First-principles data

crystal	symmetry	system	theory	remark	result
Si-O bond cleavage of Si(OH)F2-OH by aqueous HF together with H3PO4	-	3 further explicit waters, etchant at 1 mol/L, its parts already together, associative path	PBE0-D3(BJ)/SMD//B3LYP-D4	this method missed its lab check; a structure keeps a stray imaginary mode	relative Gibbs energy of TS3 (Si-O scission, 25 °C, separated reactants = 0) 26.9 kJ/mol
a-SiO2 surface at a coverage of 4.1 OH/nm²	-	band of the bend of OH bonded to Si (the highest in wavenumber of 3 such; one mode per cell) at the reacting site before the step O-H* + SiMe2(NMe2)2 → O-SiMe(NMe2)2* + CH4, 1.5 nm² cell	rev-vdW-DF2	not checked against measurements; one small patch, and a learned potential made the glass	IR intensity per cell from the dynamic dipole normal to the surface 22 km/mol
O loss from WO2* to form WO* and O* on the Si-terminated (112) facet of tetragonal-phase WSi2 already carrying 16.9 Si adatoms per nm²	-	1.24 nm² cell	r²SCAN+rVV10//rev-vdW-DF2	the same calculation in rev-vdW-DF2 missed its lab check on clean surfaces' barriers; the surface itself rearranges; an adsorbed state may be short-lived; the layer has a lower arrangement that the search missed	reaction barrier measured from the adsorbed reactant 0.04 eV
fluorinated (001) surface of monoclinic HfO2 with a bridging F coverage of 7.6 nm⁻²	-	F atom (bonded to Si; one of 2 alike) of intact adsorbed SiF4, coverage 0.95 per nm²	r²SCAN+rVV10	one of several forms of this termination; the surface is metastable, as it has a lower form; at best metastable, as a reacted form is lower	interatomic distance between bonded F and Si atoms 1.57 angstrom; height z (z = 0 at the top heavy atom of the adsorbate-free surface) 2.1 angstrom
a-InGaZnO4 model prepared by cooling at 3 K/ps	-	O atom (neighbours Ga at 1.82 Å (which has 4 O), Zn at 1.94 Å (4 O), In at 2.07 Å (5 O)), defect-free, quenched sample 6	LAK ΔSCF on r²SCAN geometries	not checked against measurements; a learned potential made the glass	EB(O 1s) − ⟨EB(O 1s, defect-free film)⟩ -0.09 eV
Li-substituted Pbca Hf0.5Zr0.5O2 (antipolar orthorhombic), Li/(all cations) = 6.25%, compensating O vacancy site fraction = 4.69%	-	stress-free, one quasi-random Hf15Zr15Li2O61 cell	r²SCAN+rVV10	-	CN_eff(Li) 4.3; average bond distance of Li to its bonded neighbors 2.068 angstrom; CN_eff(Hf) 6.6; average bond distance of Hf to its bonded neighbors 2.118 angstrom; CN_eff(Zr) 6.5; average bond distance of Zr to its bonded neighbors 2.140 angstrom
diamond cubic Si	Fd-3m	Ge on Si's site next to interstitial Cu, charge 0, spin 1/2, about C2v symmetry, nucleus: Si with 4 Si at 2.35 to 2.36 Å, 4.8 Å from the atom with the most spin, mean of 2 alike	HSE06 hybrid DFT	probably depends on the cell's size; the isotropic part lacks core polarization	²⁹Si principal hyperfine coupling constant (smallest in magnitude) -57.1 MHz; middle principal silicon-29 HFC value by magnitude -57.2 MHz; largest-magnitude principal component of A(²⁹Si) -62.3 MHz
additional He atom in a-Ti35Al15N50	-	in one cell, at the most stable site, with nearby atoms N 2.35, N 2.42, Al 2.46, Ti 2.48, N 2.50, N 2.50, N 2.56, N 2.59, Ti 2.59, Al 2.61, N 2.64, Ti 2.67, Ti 3.02, Ti 3.08 Å away, without zero-point energy	PBEsol on rescaled r²SCAN geometries	not checked against measurements; a learned potential made the glass	E_sol at the most favorable site per atom, from gaseous He 0.88 eV